formula; symmetry; case; method; calculated band gap [eV]
CrSiO3; Pmma; spins parallel; SCAN0; 4.27